Simulation summary

With HSE06, we obtain for cubic TlCaF₃ an ion-clamped dielectric constant of 2.62, a frequency of the lowest Γ-point optical mode of -44 1/cm and a highest Γ-point phonon frequency including LO–TO splitting of 459 1/cm.
Calculations on ScHO in R-3m with r2SCAN yield an ion-clamped dielectric constant of 5.38, a lowest optic-mode frequency ω_opt,min of 176 1/cm, a highest Γ-point phonon frequency including LO–TO splitting of 1338 1/cm, a highest principal index of refraction of 2.35 and a max. principal BEC of Sc of 4.04 e.